HSE06 hybrid DFT gives Ge1 N2 Na2 (space group I4/mmm, No. 139) ((100) in-plane biaxial strain of -0.75%) a theoretical smallest direct gap of 1.649 eV, an energy relative to the unstrained cell of 0.732 meV/atom and a mean in-plane stress, positive in tension of -0.959 GPa.
r2SCAN meta-GGA predicts that As1 Bi1 Cd2 K1 Na1 (space group Imm2, No. 44) has a density of 5.426 g/cm³, a mean distance to the nearest neighbour of 3.032 Å, a lattice constant a of 6.524 Å, a lattice constant b of 6.617 Å, a lattice constant c of 16.19 Å and a mean distance from Bi to its 4 nearest neighbours of 3.032 Å.
r²SCANh predicts that Al3 P1 Sb2 (space group I-4m2, No. 119) has a theoretical smallest direct gap of 1.633 eV.
DFT (PBEsol) gives Ag2 Hg1 S1 Te3 Zr1 (space group Cm, No. 8) a formation energy of -0.31 eV per atom.
HSE06 hybrid DFT predicts that Ag1 O1 (space group P4<sub>2</sub>/mmc, No. 131) has a theoretical band gap of 0.00 eV. Experimentally, Ag1 O1 (monoclinic, P21/c) has a band gap of 0.7 eV.
r²SCAN+D3(BJ)-ATM gives Ge2N2O (space group Cmc21) (+3% uniaxial strain along [010]) (remark: without LO-TO splitting) a highest zone-center phonon of 915 cm⁻¹.
r2SCAN meta-GGA gives As1 Ga3 In1 N3 (space group Cm, No. 8) ((010) in-plane biaxial strain of +1%) a lattice constant a of 11.40 Å, a lattice constant b of 3.441 Å, a lattice constant c of 6.165 Å, a density of 6.145 g/cm³, a mean distance to the nearest neighbour of 2.045 Å and a shortest distance from As to its first shell of neighbours of 2.342 Å.
r²SCAN+D3(BJ) predicts that 2H-WSe<sub>2</sub> (uniaxial strain ε = -2% along [0001]) has a theoretical smallest direct gap of 1.569 eV. Measurements on unstrained WSe2 (2H, P63/mmc) find a smallest direct gap of 1.73 eV.